m-ZrO2, complex of Al on the Zr site and Sc on the Zr site, spin-1/2 center with charge -1 and roughly C1 symmetry by r²SCAN on HSE06 geometries (remark: this charge is never the stable one) -> net unpaired spin on all aluminum atoms combined -0.01 electrons, net unpaired spin on all oxygen atoms combined 1.03 electrons, net unpaired spin on all scandium atoms combined -0.01 electrons, net unpaired spin on all zirconium atoms combined -0.02 electrons
Cl-Ge(100) surface (2×1, 1 Cl on each dimer atom), etch step (*Ge)GeCl3 + HF(g) → *GeH + GeCl3F(g) (HF breaking the last Ge-Ge back bond; once the site has reacted with 2 Cl2), cell area 1.28 nm² by r²SCAN+rVV10 (remark: not checked against measurements; includes the strain of a crowded layer) -> pre-reaction adsorption energy (negative = favorable) -0.42 eV
Si diffusion along the coincidence interface of Cu(111) with N-terminated WC-type TaN(0001), matched at 4:3 surface cells, rotated by 30°, TaN strained by -0.6% and -0.6% by r2SCAN (remark: this method missed its lab check; an idealized interface) -> migration barrier of the Si_Cu–V_Cu complex in the [-101] direction 0.91 eV, migration barrier of the Si_Cu–V_Cu complex in the [1-21] direction 0.91 eV
gaseous AlMe(OtBu), name: (tert-butoxo)(methyl)aluminium by G0W0@ωB97X-D3(BJ)//ωB97X-D3(BJ) (remark: not checked against measurements) -> ionization energy of occupied level 1, counted from the highest, degenerate levels grouped 7.4 eV, ionization energy of occupied level 2, counted from the highest, degenerate levels grouped 10.3 eV, ionization energy of occupied level 3, counted from the highest, degenerate levels grouped 10.7 eV, ionization energy of occupied level 4, counted from the highest, degenerate levels grouped 11.0 eV, ionization energy of occupied level 5, counted from the highest, degenerate levels grouped 11.7 eV, ionization energy of occupied level 6, counted from the highest, degenerate levels grouped 12.5 eV
wurtzite GaN (P63mc), Fe on Ga's site next to P on N's site, charge -1, spin 2, about Cs symmetry, nucleus: Ga with 4 N at 1.91 to 1.96 Å, 3.14 Å from the atom with the most spin, mean of 2 alike by r²SCAN on HSE06 geometries -> ⁶⁹Ga nuclear quadrupole coupling eQV_zz/h -11.7 MHz, ∫(ρ↑ − ρ↓) dV over the atom's Voronoi cell 0.009 electrons
N atom adsorbed on Mo(110) at a CH2CHCH2 precoverage of 2.7 nm⁻², supercell area of 1.12 nm² by optB88-vdW//rev-vdW-DF2 (remark: the same calculation in rev-vdW-DF2 missed its lab check on clean surfaces) -> formation energy relative to NH3(g) and H2(g) -1.05 eV, adsorption energy penalty vs. the clean surface (positive = weaker binding) -0.04 eV
a-SiO2 slab with a surface OH concentration of 4.1 per nm², reaction (O)2Al(OiPr)* + H2O → (O)2Al(OH)* + iPrOH (co-reactant's ligand exchange; following O-H* + AlMe2(OiPr) → O-AlMe(OiPr)* + CH4 and then O-H* + O-AlMe(OiPr)* → (O)2Al(OiPr)* + CH4; the grafted Al is bonded to two O, one OH and one Si of the surface), cell area 1.45 nm² by rev-vdW-DF2//r²SCAN+rVV10 (remark: not checked against measurements; one patch of a glass that a learned potential made) -> overall reaction energy ΔE (isolated reactants → isolated products) 0.26 eV, reaction energy at the best site found, after byproduct desorption and relative to the separated reactants 0.07 eV, ΔE_rxn from separated reactants to products still adsorbed on the surface -1.45 eV, energy required to desorb the gaseous product 1.71 eV
amorphous In-Ga-Zn oxide (In:Ga:Zn = 10:1:1), O atom (bonded to 3 In and 1 Ga; 3.05 Å from the defect) at an O vacancy holding one H (charge +1; as H on metal; the missing O was bonded to 2 Ga and 1 Zn; nearest metals Ga at 1.8 Å, Zn at 1.9 Å, Ga at 2.8 Å, Ga at 3.2 Å and In at 3.5 Å) by r2SCAN (remark: such values missed their lab check; a learned potential made the glass) -> ¹⁷O quadrupolar coupling constant C_Q 3.57 MHz, quadrupolar asymmetry 0.47